With optB88-vdW, we obtain for the point defect V_Zr× in Hf₂ZrC₃ (space group P3̄m1) (24-atom cell, from the pure elements) (remark: doubtful: it includes the strain energy of another functional's geometry) a defect formation energy of 9.34 eV.

Calculations on the point defect V_Se× in a sheet of ordered AlSe₀.₅S₀.₅ (36-atom cell, from the pure elements) with revPBE+D3(BJ) (remark: doubtful: it includes the strain energy of another functional's geometry) yield a defect formation energy of 2.88 eV.

With PBE, we obtain for the point defect V_Na× (site 4 of 4) in ordered NaMgSb₀.₇₅P₀.₂₅ (space group Cm) (48-atom cell, from the pure elements) (remark: doubtful: it includes the strain energy of another functional's geometry) a defect formation energy of 1.49 eV.

With PBE+D3(BJ), we obtain for the point defect V_S× (site 2 of 2) in Hf₃S₄Se₂ (space group P3̄m1) (36-atom cell, from the pure elements) a defect formation energy of 4.32 eV.

Calculations on the point defect V_S× (next to 3 Al and 1 Cd) in Cd₂Al₃CrS₈ (space group R3̄m) (28-atom cell, from the pure elements) with PBE yield a defect formation energy of 2.84 eV.

Calculations on a neutral C vacancy (5-fold site) in rhombohedral Al4C3 (space group R-3m) (under +1.5% of biaxial strain in the (0001) plane, 49-atom cell, Al-rich) with PBEsol yield a defect formation energy of 2.64 eV.

Calculations on the point defect Hᵢ× in AlB2-type hafnium diboride (space group P6/mmm) (24-atom cell, Hf-rich) with LDA (remark: doubtful: it includes the strain energy of another functional's geometry) yield a defect formation energy of 1.36 eV.

Calculations on a neutral Cd vacancy (site 5 of 6) in Cd3SSe2 (space group Cm) (24-atom cell, from the pure elements) with PBEsol yield a defect formation energy of 3.29 eV.

With PBE+D3(BJ), we obtain for the point defect S_Hf× (next to 3 Se and 3 Te) in ordered HfS₀.₅SeTe₀.₅ (space group P3m1) (24-atom cell, from the pure elements) a defect formation energy of 3.99 eV.

With PBE, we obtain for the point defect Liᵢ× in InGa₂Bi₃ (space group P3m1) (24-atom cell, from the pure elements) (remark: doubtful) a defect formation energy of -0.57 eV.

Calculations on a neutral Si interstitial in SnSiGe2 (space group P3m1) (36-atom cell, from the pure elements) with LDA (remark: doubtful: it includes the strain energy of another functional's geometry) yield a defect formation energy of 2.32 eV.

Calculations on a neutral Se-on-Te antisite (next to 3 Mo) in TiMoSe2Te2 (space group P3m1) (24-atom cell, from the pure elements) with r2SCAN (remark: doubtful: it includes the strain energy of another functional's geometry) yield a defect formation energy of -0.64 eV.

With PET-OMat-S (machine-learned potential), we obtain for the point defect Nᵢ× in Zr₃Si₃N₈ (space group R3) (28-atom cell, from the pure elements) a defect formation energy of 2.56 eV.

With PET-OMat-S (machine-learned potential), we obtain for the point defect V_Pt× in C1b MnPtSb (24-atom cell, from the pure elements) a defect formation energy of 1.99 eV.

With PET-MAD-S 1.6 (machine-learned potential), we obtain for the point defect Asᵢ× in ordered In₀.₄Ga₀.₄Al₀.₂As (space group Cm) (30-atom cell, from the pure elements) a defect formation energy of 2.94 eV.

Calculations on the point defect V_Te× in α-germanium telluride (under +1.6% of biaxial strain in the (0001) plane, 32-atom cell, Ge-rich) with PBE (remark: doubtful: it includes the strain energy of another functional's geometry) yield a defect formation energy of 1.40 eV.